Rh-Pd-Ga compound Rh₅PdGa₆ in Immm
functional: r2SCAN meta-GGA
wavelength of the reflectance dip: 580 nm
R at the reflectance dip: 42 %